monolayer In₂Se₃ with the α-In₂Se₃-type structure, at -4% biaxial strain, uniform polarization reversal at fixed lattice, starting with the fourfold metal below and sixfold above, s is the path length over all atoms
functional: r2SCAN+rVV10
remark: not checked against measurements
energy relative to the start at s = 2.93 Å: -90.9 meV per 5-atom cell
energy relative to the start at s = 3.38 Å: -71.3 meV per 5-atom cell
energy relative to the start at s = 3.85 Å: -20.9 meV per 5-atom cell
energy relative to the start at s = 4.29 Å: 6.5 meV per 5-atom cell
energy relative to the start at s = 4.69 Å: 10.1 meV per 5-atom cell
energy relative to the start at s = 5.08 Å: 4.2 meV per 5-atom cell